Compound; System; Functional; Remark; Result
cubic BP; substitutional molybdenum impurity at the boron site (MoB), neutral charge state, 1 unpaired electron, defect concentration 1 × 10²⁰ cm⁻³; HSE06 (partly with r2SCAN force constants) + T-matrix and Boltzmann transport; "the same calculation in r2SCAN missed its lab check; leaves out scattering by the defect's spin or reorientation; rough, as its electronic state depends on the k-points; the force constants are rough"; "κ_lat(200 K) 203 W/mK; κ_lat(400 K) 112 W/mK; κ_lat(600 K) 83.9 W/mK"
methyl-terminated OSG (SiCOH) with Me/Si = 1.0 (Si22C22O33H66 cell); one Kr atom, at one supercell's bottleneck, with a closest Kr–H contact of 2.71 Å and its centre 1.63 Å from the nearest atom of the empty host; r2SCAN+rVV10; the glass is a bond-switching model; "site-to-site jump distance across the barrier 5.9 angstrom; largest shift in position of a glass atom from before to after the hop 0.9 angstrom; saddle-point energy of that single hop relative to its higher-energy endpoint (lower-precision settings) 0.33 eV; hopping barrier for that one jump from its deeper minimum, using coarser settings 0.40 eV"